DFT results

With vdW-DF-cx, we obtain for a neutral Mo-on-S antisite in WMoSSe3 [Pmn21] (24-atom cell) a net spin moment of the cell of 2 μB and a largest spin moment on one atom of 1.743 μB.